First-principles data

α-Al<sub>2</sub>O<sub>3</sub> (space group R-3c), C<sub>Al</sub>–V<sub>Al</sub> complex, charge -1, spin 1/2, about C1 symmetry, nucleus: Al with 6 O at 1.89 to 1.95 Å, part of the defect, 5.84 Å from the atom with the most spin | HSE06 hybrid DFT (remark: the isotropic part lacks core polarization) | ²⁷Al isotropic hyperfine coupling constant: 0.00 MHz | b(²⁷Al) = (A<sub>∥</sub> − A<sub>iso</sub>)/2: 0.10 MHz
wurtzite AlN (space group P63mc), As on Al's site, charge -1, spin 1/2, about Cs symmetry, nucleus: Al with 4 N at 1.87 to 1.88 Å, 3.2 Å from the atom with the most spin, mean of 2 alike | HSE06 hybrid DFT (remark: this charge is never the stable one; the isotropic part lacks core polarization) | ²⁷Al isotropic hyperfine coupling constant: 5.26 MHz | b(²⁷Al) = (A<sub>∥</sub> − A<sub>iso</sub>)/2: 0.59 MHz